Calculated properties

When MnZr(BO$_3$)$_2$ in #148 is calculated with HSE06, on the structure from r2SCAN+U, the high-frequency dielectric constant is 3.48.
When monoclinic indium vanadate in #12 is calculated with hybrid DFT (HSE06), the high-frequency dielectric constant is 3.63, the frequency of the lowest Γ-point optical mode is 48 cm-1 and the frequency of the highest optical mode at the Γ point (LO–TO splitting included) is 1084 cm-1.
When Hf$_3$SnO$_8$ in #3 is calculated with DFT (r2SCAN), the high-frequency dielectric constant is 4.32, the frequency of the lowest Γ-point optical mode is 109 cm-1 and the frequency of the highest optical mode at the Γ point (LO–TO splitting included) is 774 cm-1.
We ran DFT (r2SCAN) on zinc tantalate in #136 and found that its high-frequency dielectric constant is 5.09, its frequency of the lowest Γ-point optical mode is 28 cm-1 and its frequency of the highest optical mode at the Γ point (LO–TO splitting included) is 889 cm-1.
When Sr2Zr7O16 in R-3 is calculated with r2SCAN0, the high-frequency dielectric constant is 4.01, the frequency of the lowest Γ-point optical mode is 111 cm-1 and the frequency of the highest optical mode at the Γ point (LO–TO splitting included) is 802 cm-1.
When thortveitite-type scandium pyrogermanate is calculated with DFT (r2SCAN), the high-frequency dielectric constant is 3.58, the frequency of the lowest Γ-point optical mode is 32 cm-1 and the frequency of the highest optical mode at the Γ point (LO–TO splitting included) is 1078 cm-1.
We ran DFT (r2SCAN) on TbMg$_4$O(BO$_3$)$_3$ in #8 and found that its high-frequency dielectric constant is 2.95, its frequency of the lowest Γ-point optical mode is -121 cm-1 and its frequency of the highest optical mode at the Γ point (LO–TO splitting included) is 1429 cm-1.
We ran DFT (r2SCAN) on SnGe$_2$O$_6$ in #15 and found that its high-frequency dielectric constant is 3.29, its frequency of the lowest Γ-point optical mode is 73 cm-1 and its frequency of the highest optical mode at the Γ point (LO–TO splitting included) is 1005 cm-1.